Calculated properties

Within GGA-PBEsol, ordered AlP<sub>0.8</sub>Sb<sub>0.2</sub> (space group Imm2, no. 44) is found to have a mean atomic volume of 21.9 Å³ per atom.

B2 RhAl (-3% biaxial strain in the (110) plane) was studied in PBEsol+DMFT, where its maximum dynamically screened moment of a d shell in the paramagnetic state equals 0.027 μ_B, its largest instantaneous d-electron local moment equals 1.109 μ_B and its quasiparticle mass enhancement 1/Z equals 1.068.

TiMo<sub>2</sub>Ru (space group I4/mmm, no. 139) was studied in GGA-PBEsol, where its K<sub>0</sub> equals 250 GPa.

Within r²SCAN+D3(BJ)-ATM, triclinic CaGe<sub>2</sub>O<sub>5</sub> (-2% biaxial strain in the (100) plane) is found to have a calculated E<sub>g</sub> of 3.85 eV.

Within GGA-PBEsol, Sc<sub>2</sub>AlSi<sub>2</sub> (space group P4/mbm, no. 127) is found to have an electron-phonon resistivity at 300 K of 26.8 μΩ cm.

Au<sub>2</sub>CuSbSe<sub>4</sub> (space group I-42m, no. 121) (at 2 GPa) was studied in r²SCAN (remark: without LO-TO splitting), where its highest optical phonon frequency at Γ equals 199 1/cm.

Ba<sub>3</sub>S<sub>2</sub>Se (space group P-3m1, no. 164) was studied in r²SCAN, where its calculated E<sub>g</sub> equals 2.45 eV.

In<sub>2</sub>AsPSe<sub>8</sub> (space group P1, no. 1) was studied in HSE06+D3(BJ), where its calculated minimum direct energy gap equals 1.504 eV.

Bi<sub>2</sub>AsSe (space group C2/m, no. 12) was studied in WC, where its average DOS within approximately ±0.4 eV of the Fermi level equals 0.457 states/eV per atom.

Ca<sub>2</sub>SF<sub>2</sub> (space group P-3m1, no. 164) (+1.5% shear strain between [0001] and [1-100]) was studied in r²SCAN, where its static dielectric constant ε<sub>0</sub> equals 8.7.

Within WC, double perovskite barium manganese tungstate (remark: not the ground state) is found to have a magnetic moment of 0.50 Bohr magnetons per atom.

Within HSE, Er<sub>2</sub>BiS<sub>2</sub> (space group I4/mmm, no. 139) is found to have a calculated E<sub>g</sub> of 0.00 eV.